Simulation summary

Q: What does r2SCAN+rVV10 give for Ag2SrBr4 (#12)?
A: The average electron effective mass is 0.36 m_0.

Task: estimate the r2SCAN+U result for Co2Mn3CrP6O24 (#1).
Answer: average electron effective mass 1.30 m_0

Task: estimate the r2SCAN+U+rVV10 result for NiTlKCl6 (#163).
Answer: average electron effective mass 1.90 m_0

Task: estimate the r2SCAN+rVV10 result for Na3PrTb2Te6 (C2/m).
Answer: average electron effective mass 0.45 m_0